tetragonal HfZr2Sb2 [P4/mbm] by r²SCAN -> Fermi-level DOS projected onto Hf 5d orbitals (per eV per Hf atom) 0.80, Fermi-level DOS projected onto Zr 4d orbitals (per eV per Zr atom) 0.54, Fermi-level DOS projected onto Sb 5s orbitals (per eV per Sb atom) 0.009, Fermi-level DOS projected onto Sb 5p orbitals (per eV per Sb atom) 0.073
trigonal Ta10Ga6N [P-31m] by r²SCAN -> lightness in the CIE L*a*b* color space 79, CIE 1976 a* coordinate -2, b* 3, CIE 1976 a,b chroma 4
tetragonal CuAu4Si [P4/mmm] by r²SCAN -> mean Bader basin volume V_Bader of Cu 11.0 Å^3, mean Bader basin volume V_Bader of Au 21.0 Å^3, mean Bader basin volume V_Bader of Si 10.8 Å^3
trigonal K3AgCo2Br8 [P-3m1] by r2SCAN+U+rVV10 -> in-plane (ab) electron effective mass 6.2 m_0
tetragonal Ni9SiSb2 [P4/mmm] by r²SCAN -> unscreened free-electron (Drude) plasma energy 3.24 eV, minimum unscreened plasma energy over polarizations 2.84 eV, position of the lowest plasmon resonance 17.80 eV, localized surface plasmon resonance quality factor −ε1/ε2 at 633 nm 0.52, absorptance averaged over the solar spectrum in the opaque limit 39 %, T_lum (film thickness 10 nm) 25 %
cubic ScRuRhSi [F-43m] by r²SCAN -> interband contribution to ε2 at 0.5 eV 24, interband contribution to ε2 at 0.75 eV 19, interband contribution to ε2 at 1 eV 26, interband contribution to ε2 at 1.25 eV 27, interband contribution to ε2 at 1.5 eV 25, interband contribution to ε2 at 2 eV 22
LaAu2GaAl [P4/nmm] by r²SCAN -> lightness in the CIE L*a*b* color space 78, CIE 1976 a* coordinate -4, b* 3, CIE 1976 a,b chroma 5
MgZn2Al3 [Immm] by r²SCAN -> elastic tensor component C44 25.8 GPa, elastic tensor component C55 22.2 GPa, elastic tensor component C66 20.9 GPa